1. non-centrosymmetric orthorhombic Pca21 Hf0.5Zr0.5O2 co-substituted with N on 1.56% of the anion positions and F on 1.56% of the anion positions, zero external stress, single Hf16Zr16O62NF SQS cell, concerted ferroelectric switching via tetragonal geometry: HSE06 on r2SCAN+rVV10 geometries calculated band gap Eg (at the transition state) 5.5 eV
2. amorphous TiSi2O6, one N2 molecule, at one cell's bottleneck, in a ring of 2 Ti, 4 Si and 6 O atoms, centred 1.89 Å from the nearest atom of the undisturbed glass, closest contact N to O 2.52 Å: rev-vdW-DF2 on r2SCAN+rVV10 geometries (remark: not checked against measurements; a learned potential made the glass) permeation barrier (highest point on the lowest-barrier path through the glass, relative to the free gas) 1.15 eV, energy barrier for diffusion along the easiest path through the glass (highest point minus lowest-energy site) 1.38 eV
3. Ga1 N1, defect pair of Ca on the Ga site and S on the N site, charge +1, spin 1/2, about Cs symmetry, nucleus: Ca with 4 N at 2.18 to 2.53 Å and 1 S at 2.53 Å, part of the defect, 2.22 Å from the atom with the most spin: HSE06 (remark: the isotropic part lacks core polarization) ⁴³Ca Fermi contact coupling -12.1 MHz, anisotropic ⁴³Ca hyperfine constant b (A∥ = a + 2b) -7.85 MHz
4. tetragonal SrTiO3 in No. 140, Au on the Ti site, charge -2, spin 1/2, about C1 symmetry, nucleus: Ti with 6 O at 1.84 to 2.07 Å, 3.87 Å from the atom with the most spin: DD-PBE0 on HSE06 geometries (remark: not checked against measurements; this charge is never the stable one; some of the distortion may be the host's own) nuclear quadrupole coupling constant CQ of ⁴⁷Ti -27.2 MHz
5. extra Ni atom in borophosphosilicate glass with 3 B and 2 P per 14 Si, most stable site in each amorphous cell, cell-averaged: r2SCAN (remark: not checked against measurements; the glass is a bond-switching model) ε(2+/1+) − Ev 1.40 eV, ε(1+/0) − Ev 3.84 eV, acceptor ionization energy (0/1-) 3.96 eV
6. Si0.5Ge0.5(100)-2×1 passivated with one chlorine atom per dimer atom, one impact of a neutral 15 eV Ar atom, incident along the surface normal, impact point 0.1 Å from the centre of the widest gap among the topmost atoms, path 1.85 Å from Ge at 1.2 Å below the top and 0.23 Å from Ge at 2.5 Å below the top, substrate at 0 K, depths relative to the highest host atom, positive downward: r2SCAN molecular dynamics (remark: one trajectory, not a mean) potential energy change at 1.3 fs -0.03 eV, potential energy change at 8.9 fs 0.02 eV, potential energy change at 16.6 fs 0.30 eV, potential energy change at 24.3 fs 0.82 eV, potential energy change at 32.2 fs 1.09 eV, potential energy change at 40.2 fs 0.81 eV
7. silylated SiO2 (α-cristobalite, (101) face) with 2.4 –OSi(CH₃)₃ and 2.4 residual OH per nm², N atom (in a molecule with no bond to the surface; bonded to 2 H and C; accepting an H bond from O) of intact adsorbed BuNH2, areal coverage of 0.61 per square nanometer: r2SCAN on r2SCAN+rVV10 geometries (remark: one of several forms of this termination) ground-state QTAIM charge of N -1.21 e, atoms-in-molecules (AIM) charge on N with the core vacancy present and its charge counted -1.24 e, increase in the adsorbate's Bader electron population with the core hole (an overestimate of the charge transfer) 0.15
8. amorphous InGaZnO_x (In/Ga/Zn molar ratio 5/1/3), In atom (bonded to 6 O; 3.69 Å from the defect) at an O vacancy (charge +2; the missing O was bonded to 3 In and 1 Zn; nearest metals Zn at 2.2 Å, In at 2.4 Å, In at 2.5 Å, In at 2.6 Å and In at 3.0 Å): r2SCAN (remark: such values missed their lab check, which had only other elements; a learned potential made the glass) C_Q (e²qQ/h) of ¹¹⁵In -136 MHz, quadrupolar asymmetry parameter ηQ 0.49